Simulation summary

[PBEsol on rescaled r2SCAN geometries] NTi₂ (space group P4₂/mnm, #136), B trapped at a vacancy of Ti, B adjacent to 1 N (remark: not checked against measurements): binding energy of interstitial boron to the vacancy excluding ZPE (positive for attraction) = 0.40 eV, energy released when the vacancy captures an interstitial B atom (positive if exothermic, with r²SCAN zero-point correction) = 0.42 eV